Simulation summary

HSEsol predicts that RhMgSr₂O₆ (I4/m) (remark: not the ground state) has a largest spin moment on one atom of 1.449 μB.
r²SCAN gives HfFe₂PbO₆ (Amm2) (remark: not the ground state) a largest spin moment on one atom of 4.033 μB.
r²SCAN gives phosphorus at the oxygen position in TaFeSr₂O₆ (Fm3̄m) (substituted fraction x = 1/24) (remark: not the ground state) a largest spin moment on one atom of 4.048 μB.
DFT-LDA gives α-PbCl2-type MnF₂ (remark: not the ground state) a largest spin moment on one atom of 4.466 μB. Experimentally, MnF2 (rutile, P42/mnm) has an ordered moment of 5 μB (for Mn).
AM05 gives Bi substituting for Mg in Li2MgBr4 (Cmmm) (1 in 8) (remark: doubtful: differences from other cells or methods may come from unequal k-meshes, smearings or other settings) a largest spin moment on one atom of 0.506 μB.
HSE gives the (100) surface of Rb2AgVSe4 (Fddd) (7.4 Å film) a largest spin moment on one atom of 2.358 μB.
DFT-LDA predicts that Fe₂Sr₂LiN₃ (C2/c) has a largest spin moment on one atom of 2.108 μB.
HSE gives a (112̄0)-oriented CuCoO₃ surface (R3̄) (9.7 Å thin film) a largest spin moment on one atom of 0.943 μB.